Computed values

formula; space group; theory; shear modulus G [GPa]; Young's modulus [GPa]
SrCaCrNbO₆; Pc; r2SCAN+U; 99; 252